Calculated properties

With HSE06, we obtain for an interstitial H atom (H_{i}) in rutile (titanium(IV) oxide) (charge 0, spin 1/2, about C1 symmetry, nucleus: Ti with 6 O at 1.88 to 2.02 Å, 2.83 Å from the atom with the most spin) (remark: hardly checked against measurements for such a metal; much of the isotropic part may be the PAW potential's error; the orbital term is left out, and may be large) an isotropic hyperfine parameter a for ⁴⁷Ti of 2.90 MHz.